Calculated properties

DFT (r2SCAN) predicts that a neutral Mo vacancy in LiLa2MoO6 (space group P21/c) (40-atom cell) (remark: doubtful: two programs disagree under PBEsol) has a maximum local spin moment of 0.530 Bohr magnetons.

r2SCAN+D3(BJ) gives HfWN (space group P3m1, trigonal) a volume of 13.5 Å³ per atom.

r2SCAN+D3(BJ)-ATM predicts that a neutral S vacancy (site 3 of 8) in SnZrNb₂S₈ (space group P3m1, trigonal) (48-atom simulation cell, with respect to the elemental phases) has a formation energy of 3.96 eV.

hybrid DFT (HSE06) predicts that ordered AlAs₀.₅Sb₀.₅ (010) (space group Amm2, orthorhombic) (8.1 Å slab) (remark: doubtful: it includes the strain energy of another functional's geometry) has a surface energy of 0.48 J/m^2.

DFT (PBEsol) gives Cr₂Al₃ (001) (space group P4₁32, cubic) (8.1 Å slab) (remark: doubtful: the cells may be in different spin or electronic states, so their differences needn't come from the stated change) a spin polarisation in the vicinity of the Fermi level of 1.13 %.

TM gives Zr₆IrBi₂ (space group P6̄2m, hexagonal) a formation enthalpy of -0.56 eV/atom.

rSCAN predicts that a neutral Nb vacancy (site 4 of 4) in ordered NbAs₀.₅P₀.₅ (space group Cm, monoclinic) (24-atom simulation cell, with respect to the elemental phases) (remark: doubtful: it includes the strain energy of another functional's geometry) has a formation energy of 4.06 eV.

HSE12s predicts that Ir substituting for Rh (site 1 of 5) in Rh12CoNi3 (space group P4/mmm) (8.33% Ir) has an electronic DOS in a window of about ±0.4 eV centered on the Fermi energy of 0.597 states/eV per atom, a spin polarisation in the vicinity of the Fermi level of -28.27 % and a maximum local spin moment of 2.626 Bohr magnetons.

DFT (r2SCAN) gives ScFeGe (100) (space group I4/mmm, tetragonal) (7.8 Å slab) a net spin moment of 0.56 μB/atom.

PET-MAD-S 1.6 (machine-learned potential) predicts that a neutral N vacancy (site 3 of 3) in In₄N₃P (space group P3m1, trigonal) (32-atom simulation cell, with respect to the elemental phases) has a formation energy of 1.25 eV.

PET-OMat-S (machine-learned potential) predicts that CaMg₆Pr (space group P6̄m2, hexagonal) has a volume of 26.7 Å³ per atom.

rVV10 gives Ta3TeI7 (space group P63mc) a volume of 32.8 Å³ per atom.

SevenNet-l3i5 (machine-learned potential) gives Al substituting for Pt in A15 Nb3Pt (space group Pm-3n) (1 in 8) a substitutional energy of 0.91 eV.

PET-OMat-S (machine-learned potential) predicts that Zr₂N (001) (space group I4₁/amd, tetragonal) (4.8 Å slab) has a surface energy of 1.51 J/m^2.

DFT (PBEsol) gives a neutral Mg vacancy in MgIr₂O₆ (space group P4₂/mnm, tetragonal) (36-atom simulation cell) an electronic DOS in a window of about ±0.4 eV centered on the Fermi energy of 0.513 states/eV per atom.

LAK predicts that GaB5N6 (space group P-62m) has an average electron effective mass of 1.00 m_e.